First-principles data

| Compound | Space group | Case | Theory | Remark | Result |
|---|---|---|---|---|---|
| Al2SiO5 (amorphous) | - | reaction Al-O + HF → Al-F + H-O of one molecule with one Al-O bond, for a single site chosen for its low-energy transition state, bond length 1.72 Å, the Al under attack bound to 4 O and the departing O to 1 Si and 1 Al at 156° to that bond | PBE0-D3(BJ) on r2SCAN+rVV10 geometries | a learned potential made the glass | computed gap of the cell at Γ (before the molecule comes) 6.47 eV |
| Ir | Fm-3m | free-standing 0.68 nm thick (110) film, 5 atomic layers, with 9.5 Cl atoms/nm² adsorbed in an ordered layer on the top face | PBEsol + non-self-consistent spin-orbit coupling on rescaled r2SCAN geometries | functionals differ widely on its moments | density of states at the Fermi level (per atom of the conductor) 1.45 states/(eV atom) |
| Si | - | Vac_Si–Ge_Si center, net magnetization 0 μB (q = +2), 1 μB (q = +1) | HSE06 + one-dimensional multiphonon theory | such values missed their lab check badly, and real capture can be far faster | direct multiphonon capture cross-section at 300 K (hole capture at charge +1) 1.7e-16 cm²; direct multiphonon capture cross-section at 150 K (hole capture at charge +1) 6.9e-17 cm²; direct multiphonon capture cross-section at 450 K (hole capture at charge +1) 2.3e-16 cm²; direct multiphonon capture coefficient at 300 K (hole capture at charge +1) 2.7e-09 cm³/s; activation energy of the capture cross-section near 300 K (hole capture at charge +1) 0.02 eV |
| SnO2 (space group P42/mnm) with 2.08% of the Sn atoms replaced by Sb (5.7×10²⁰ cm⁻³) | - | periodic neutral impurities, r2SCAN lattice of the undoped host, spin-orbit coupling neglected | LAK on r2SCAN geometries | the same calculation in HSE06 missed its lab check | Fermi level above the valence band edge 2.955 eV; rise of the absorption edge 0.899 eV; optical effective mass of the electrons 0.352 m_e; unscreened plasma energy 1.50 eV |
| pristine RuAl (110) facet | - | surface Ru atom (bonded to 6 Al and 4 Ru, and to F of the adsorbate; level with the adsorbate-free surface's top heavy atom) beside intact adsorbed MoF6, coverage 1.00 × 10¹⁴ cm⁻² | PBEsol ΔSCF on r2SCAN+rVV10 geometries | its lab check passed, but had no case like this; partly dissociated, with a bond stretched by over 18%; at best metastable, as a reacted form is lower | core-level Ru 3d5/2 binding-energy shift (relative to the substrate's own line) -0.03 eV |
| amorphous In-Ga-Zn-O (In:Ga:Zn = 4:2:3) | - | O atom (bonded to 1 In, 1 Ga and 1 Zn; 3.87 Å from the defect) at an O vacancy holding one H (charge +1; as H on metal; the missing O was bonded to 2 In and 2 Zn; nearest metals Zn at 1.8 Å, Zn at 1.9 Å, In at 2.0 Å, In at 2.6 Å and In at 3.7 Å) | DFT (r2SCAN) | not checked against measurements; a learned potential made the glass; without the cell's charged background, about 0.2 eV higher per unit of positive charge; with the core hole its sign may differ | initial-state O 1s binding-energy shift (relative to its element's mean in the defect-free film) -0.46 eV; initial-state O 1s binding-energy shift (relative to the same atom without the defect) 0.02 eV |
| N on O's site in amorphous InGaZnO4 of low density (5.24 g/cm³) | - | at an O site originally bonded to Ga at 1.81 Å, Ga at 1.86 Å, Zn at 2.00 Å | DFT (r2SCAN) | a learned potential made the glass; not checked against measurements, and a related check on crystals missed; a single hole may be bound too weakly; one site in one model; in a larger cell the conduction band may take its electrons | transition level below conduction band (0/-1) -0.07 eV; transition level above valence band (0/-1) 1.53 eV |
| Rh2B | Pnma, No. 62 | DFT-r2SCAN optimised structure, b0 < a0 < c0 | DFT (r2SCAN) | - | ballistic conductance per area (across the (001) plane) 0.495 ×10¹⁵ S/m²; ballistic conductance per area (across the (100) plane) 0.619 ×10¹⁵ S/m²; ballistic conductance per area (across the (010) plane) 0.649 ×10¹⁵ S/m²; ballistic conductance per area (across the (110) plane) 0.645 ×10¹⁵ S/m²; ballistic conductance per area (across the (101) plane) 0.598 ×10¹⁵ S/m²; ballistic conductance per area (across the (011) plane) 0.628 ×10¹⁵ S/m² |